With HSE06, we obtain for neutral V_Te (next to 3 Pb and 3 Sr) in SrPb2Te3 (P-3m1, #164) (24-site supercell) a calculated largest E_g near the Fermi energy of 0.921 eV and a calculated ε(lowest unoccupied) − ε(highest occupied) of 0.921 eV.